gaseous MoBr2(CO)3, name: dibromotricarbonylmolybdenum; ωB97M-V//ωB97X-D3(BJ); Mo 4d share of the extra electron's orbital in the relaxed anion 52 %; Br 4p share of the extra electron's orbital in the relaxed anion 24 %; O 2p share of the extra electron's orbital in the relaxed anion 11 %; C 2p share of the extra electron's orbital in the relaxed anion 9 %; root-mean-square radius of the extra electron's orbital in the relaxed anion 2.0 Å
gaseous MoCpCl(CO), name: carbonylchloro(cyclopentadienyl)molybdenum; ωB97M-V//ωB97X-D3(BJ); Mo 4d share of the extra electron's orbital in the relaxed anion 62 %; C 2p share of the extra electron's orbital in the relaxed anion 14 %; O 2p share of the extra electron's orbital in the relaxed anion 12 %; Cl 3p share of the extra electron's orbital in the relaxed anion 7 %; root-mean-square radius of the extra electron's orbital in the relaxed anion 1.8 Å
gaseous MoO2(OiPr), name: isopropoxodioxomolybdenum; ωB97M-V//ωB97X-D3(BJ); Mo 4d share of the extra electron's orbital in the relaxed anion 62 %; Mo 5s share of the extra electron's orbital in the relaxed anion 26 %; O 2p share of the extra electron's orbital in the relaxed anion 10 %; root-mean-square radius of the extra electron's orbital in the relaxed anion 1.6 Å
gaseous MoCl2(NCMe), name: (acetonitrile)dichloromolybdenum; ωB97M-V//ωB97X-D3(BJ) (remark: a ground state's spin is unsure); Mo 4d share of the extra electron's orbital in the relaxed anion 63 %; Cl 3p share of the extra electron's orbital in the relaxed anion 17 %; Mo 5s share of the extra electron's orbital in the relaxed anion 6 %; N 2p share of the extra electron's orbital in the relaxed anion 5 %; root-mean-square radius of the extra electron's orbital in the relaxed anion 1.7 Å